At the r2SCAN+U level, SrFe3Cr9O19 (strontium iron chromium oxide) (P6_3/mmc, no. 194) shows an effective mass of electrons in the (001) plane of 3.8 m_e.